DFT results

PBEsol at r2SCAN's lattice predicts that a N–Bi defect pair (Nᵢ–Bi_Si) in elemental silicon (charge +1, Cs symmetry, local vibrational mode: the highest of 3) has a vibrational wavenumber in the harmonic approximation using a cell with 64 sites and a single k point of 942 1/cm.